Simulation summary

| compound | symmetry | theory | heat of formation [eV atom⁻¹] |
|---|---|---|---|
| Mn2SSe | P3m1 | MACE-MPA-0 (machine-learned potential) | -0.46 |